{"formula": "Si on the Cu site at the (112)[11̄0] symmetric tilt grain boundary in θ-CuAl₂", "case": "segregation site: most open Cu, boundary area per solute atom = 0.83 nm²", "xc": "r²SCAN", "remark": "not checked against measurements", "energy change on moving the solute from a substitutional site in bulk CuAl₂ to the segregation site [eV]": 0.27}